Simulation summary

With DFT (PBE), we obtain for a B31 nickel monosilicide(001) slab (11.0 Å thick layer) a density of states within about 0.2 eV of the Fermi level of 0.371 states/eV per atom.

With PW91, we obtain for a trigonal Sc2YN3(10-10) slab (P-3m1) (8.5 Å thick layer) a density of states within about 0.2 eV of the Fermi level of 0.289 states/eV per atom.